Fm-3m Cu(111) on P-3m1 SnSe2(0001) by r2SCAN+rVV10 with HSE06 band edges (remark: this method failed a lab check: a barrier's change between two metals on one substrate) -> φBn 0.135 eV, φBp 1.13 eV